AlP (P42/mnm) was studied in AFQMC, where its cohesive energy of the solid equals 4.234 eV atom⁻¹. When AlP (F-43m) is measured, the cohesive energy is 4.21 eV per atom (atomisation enthalpy).

Within AFQMC, CsHS (P21/m) is found to have a cohesive energy of the solid of 2.995 eV atom⁻¹.

rubidium hydride (RbH) (R3m) was studied in AFQMC, where its cohesive energy of the solid equals 1.800 eV atom⁻¹. Experiment gives RbH (Fm-3m) a cohesive energy of 1.82 eV per atom.

Within AFQMC, mercurous fluoride (HgF) (I4/mmm) is found to have a cohesive energy of the solid of 2.003 eV atom⁻¹.

ordered BeTe0.25Se0.75 (Amm2) was studied in AFQMC, where its cohesive energy of the solid equals 3.836 eV atom⁻¹.

Within AFQMC, AlPSnS (P3m1) is found to have a cohesive energy of the solid of 3.887 eV atom⁻¹.

KTlI2 (R3m) was studied in AFQMC, where its cohesive energy of the solid equals 2.701 eV atom⁻¹.

Within AFQMC, KIBr2 (R-3m) is found to have a cohesive energy of the solid of 2.232 eV atom⁻¹.

Within AFQMC, AgNCO (Cmcm) is found to have a cohesive energy of the solid of 4.047 eV atom⁻¹.

Within AFQMC, barium phosphide (Ba3P2) (P-3m1) is found to have a cohesive energy of the solid of 3.649 eV atom⁻¹.

AlPGeS (P3m1) was studied in AFQMC, where its cohesive energy of the solid equals 4.111 eV atom⁻¹.

InHCl (I4/mmm) was studied in AFQMC, where its cohesive energy of the solid equals 2.750 eV atom⁻¹.